DFT results

1. V8Al3Ga (Immm): PET-MAD-S 1.6 (machine-learned potential) enthalpy of formation -0.2 eV/atom
2. cubic CsRbNbVN4 (F-43m, #216): GGA-PBEsol enthalpy of formation -0.9 eV/atom
3. tetragonal Ti2Pt12ZnGa (I4/mmm, #139): GGA-PBEsol enthalpy of formation -0.7 eV/atom
4. monoclinic Zr4Ta2Si3C2 (C2, #5): HSE06 enthalpy of formation -0.4 eV/atom
5. trigonal BaW2O6 (P-31m, #162): SOGGA enthalpy of formation -2.2 eV/atom
6. CrB-type manganese monoboride: GGA-PBEsol enthalpy of formation -0.5 eV/atom [experimental value: MnB (Pnma): formation enthalpy = -75.3 kJ/mol (298 K)]
7. Ga2NP (Cm): PET-MAD-S 1.6 (machine-learned potential) enthalpy of formation -0.3 eV/atom
8. Pd5Au2Zn2 (C2/m): r²SCAN+SOC enthalpy of formation -0.3 eV/atom
9. trigonal Fe7GaAl4 (P-3m1, #164): HSE06 (remark: doubtful: it includes the strain energy of another functional's geometry) enthalpy of formation -0.1 eV/atom
10. HfPdZn4 (P4/mmm): LDA (remark: doubtful: it includes the strain energy of another functional's geometry) enthalpy of formation -0.3 eV/atom
11. monoclinic ZrNbNiSi2 (C2/m, #12): r²SCAN enthalpy of formation -0.8 eV/atom
12. tetragonal TiNi3Zn2 (P4/mmm, #123): WC (remark: doubtful: it includes the strain energy of another functional's geometry) enthalpy of formation -0.3 eV/atom
13. triclinic ordered Cs0.25Rb0.75Se3 (P1, #1): PET-OMat-S (machine-learned potential) enthalpy of formation -0.5 eV/atom
14. hexagonal CaZnGe (P63/mmc, #194): BEEF-vdW (remark: doubtful: it includes the strain energy of another functional's geometry) enthalpy of formation -0.5 eV/atom
15. tetragonal AgSb3Te4 (I4/mmm, #139): r²SCAN enthalpy of formation 0.0 eV/atom
16. monoclinic Al5GaSe6 (Cm, #8): rVV10 (remark: doubtful: it relaxed to a cell whose proportions differ from the given one's by over 8%) enthalpy of formation -0.7 eV/atom